Simulation summary

| crystal | system | method | remark | transition level above valence band of orthorhombic HfO2 (0/-2) [eV] |
|---|---|---|---|---|
| interstitial O near the interface of orthorhombic HfO2(100) on amorphous SiO2 | 5.6 Å into the orthorhombic HfO2 from interface 2, bonded to 3 Hf + 1 O at charge 0, bonded to 3 Hf at charge -2 | r²SCAN | one site in one model; the same calculation in HSE06 missed its lab check | 1.52 |